Computed values

hexagonal LiAgF2 in P63/mmc, no. 194, (11-20) slab, d_slab = 5.9 Å | PET-MAD-S 1.6 (machine-learned potential) | surface energy γ: 0.64 J/m^2